Calculated properties

Ca2Ge7O16 [P-4b2], Cu on Ca's site; the study of a defect (r²SCAN, against HSE06's band edges); E_form (mid-gap Fermi level, growth conditions favoring the defect) 1.21 eV
tetragonal AgIn₃As₂Te₂ [No. 115], Hᵢ; the study of a defect (r²SCAN+rVV10, against HSE06's band edges); E_form (mid-gap Fermi level, growth conditions favoring the defect) 1.44 eV
monoclinic Cu₂CdSnSe₃S [No. 8], Coᵢ; the study of a defect (r²SCAN, against HSE06's band edges); E_form (mid-gap Fermi level, growth conditions favoring the defect) 1.71 eV; formation energy of the interstitial with the Fermi level at midgap, referenced to the pure element 1.46 eV
trigonal Bi₄As₂Se₃ [No. 164], Sᵢ; the study of a defect (r²SCAN+rVV10, against HSE06's band edges); E_form (mid-gap Fermi level, growth conditions favoring the defect) 2.13 eV; formation energy of the interstitial with the Fermi level at midgap, referenced to the pure element 1.43 eV
hexagonal CaTa₄O₁₁ [No. 182], Tc_Ta; the study of a defect (r²SCAN, against HSE06's band edges); E_form (mid-gap Fermi level, growth conditions favoring the defect) 0.62 eV
MgZnSn2As4 [I-4], Ge on As's site; the study of a defect (r²SCAN+rVV10, against HSE06's band edges); E_form (mid-gap Fermi level, growth conditions favoring the defect) 1.17 eV
tetragonal CdZnSn₂Sb₄ [No. 82], Hᵢ; the study of a defect (r²SCAN+rVV10, against HSE06's band edges); E_form (mid-gap Fermi level, growth conditions favoring the defect) 1.62 eV
TiSnO4 [Cmmm], Mn on Ti's site; the study of a defect (r²SCAN, against HSE06's band edges); E_form (mid-gap Fermi level, growth conditions favoring the defect) 0.19 eV
tetragonal Cu₂ZnSnS₄ [No. 121], Naᵢ; the study of a defect (r²SCAN, against HSE06's band edges); E_form (mid-gap Fermi level, growth conditions favoring the defect) 1.91 eV; formation energy of the interstitial with the Fermi level at midgap, referenced to the pure element 0.13 eV
rhombohedral ordered MgSe₀.₇₅S₀.₂₅ [No. 160], Cᵢ; the study of a defect (r²SCAN+rVV10, against HSE06's band edges); E_form (mid-gap Fermi level, growth conditions favoring the defect) 4.84 eV; formation energy of the interstitial with the Fermi level at midgap, referenced to the pure element 4.84 eV
monoclinic Ca₃Mg₉Al₈Si₁₂O₄₈ [No. 5], Fᵢ; the study of a defect (r²SCAN, against HSE06's band edges, with one trapped carrier's self-interaction removed); E_form (mid-gap Fermi level, growth conditions favoring the defect) 2.50 eV; mid-gap formation enthalpy ΔH_f of the F interstitial (Δμ_F = 0 relative to the element) -0.90 eV
Cu2HgSnSe2S2 [C2], interstitial Li; the study of a defect (r²SCAN, against HSE06's band edges); E_form (mid-gap Fermi level, growth conditions favoring the defect) 0.47 eV; formation energy of the interstitial with the Fermi level at midgap, referenced to the pure element -1.51 eV
Cu3PSe4 [Pmn21], interstitial H; the study of a defect (r²SCAN, against HSE06's band edges); E_form (mid-gap Fermi level, growth conditions favoring the defect) 1.80 eV
tetragonal Ag₃Hg₂In₃Te₈ [No. 81], Iᵢ; the study of a defect (r²SCAN+rVV10, against HSE06's band edges); E_form (mid-gap Fermi level, growth conditions favoring the defect) 2.19 eV; formation energy of the interstitial with the Fermi level at midgap, referenced to the pure element 1.13 eV
tetragonal ZnBeGe₂N₄ [No. 82], Cr_Ge; the study of a defect (r²SCAN, against HSE06's band edges); E_form (mid-gap Fermi level, growth conditions favoring the defect) 0.95 eV
low clinoenstatite MgSiO₃, Agᵢ; the study of a defect (r²SCAN, against HSE06's band edges); E_form (mid-gap Fermi level, growth conditions favoring the defect) 4.08 eV; formation energy of the interstitial with the Fermi level at midgap, referenced to the pure element 4.08 eV
monoclinic Bi₂O₂(SO₄) [No. 15], Hᵢ; the study of a defect (r²SCAN, against HSE06's band edges); E_form (mid-gap Fermi level, growth conditions favoring the defect) 0.64 eV
orthorhombic Mg₂AsN₃ [No. 36], Cuᵢ; the study of a defect (r²SCAN, against HSE06's band edges); E_form (mid-gap Fermi level, growth conditions favoring the defect) 3.35 eV; formation energy of the interstitial with the Fermi level at midgap, referenced to the pure element 3.35 eV
α-Al2O3 [R-3c], Cu on Al's site; the study of a defect (r²SCAN, against HSE06's band edges); E_form (mid-gap Fermi level, growth conditions favoring the defect) 0.25 eV
orthorhombic Cs₂LiAsO₄ [No. 36], Hᵢ; the study of a defect (r²SCAN, against HSE06's band edges); E_form (mid-gap Fermi level, growth conditions favoring the defect) 1.25 eV
Mg2Sn2AsP3 [C2], In on Sn's site; the study of a defect (r²SCAN+rVV10, against HSE06's band edges); E_form (mid-gap Fermi level, growth conditions favoring the defect) 0.54 eV; formation energy of the defect on its preferred site (Fermi level at midgap, most favourable chemical potentials) 0.54 eV
monoclinic Bi₂Se₃ [No. 12], Nᵢ; the study of a defect (r²SCAN+rVV10, against HSE06's band edges); E_form (mid-gap Fermi level, growth conditions favoring the defect) 3.58 eV; formation energy of the interstitial with the Fermi level at midgap, referenced to the pure element 2.55 eV
Cu2SiTe3 [Cc], interstitial C; the study of a defect (r²SCAN+rVV10, against HSE06's band edges); E_form (mid-gap Fermi level, growth conditions favoring the defect) 3.82 eV; formation energy of the interstitial with the Fermi level at midgap, referenced to the pure element 3.19 eV
monoclinic Ag₂In₂Te₃Se [No. 5], Brᵢ; the study of a defect (r²SCAN+rVV10, against HSE06's band edges); E_form (mid-gap Fermi level, growth conditions favoring the defect) 1.79 eV; formation energy of the interstitial with the Fermi level at midgap, referenced to the pure element 0.71 eV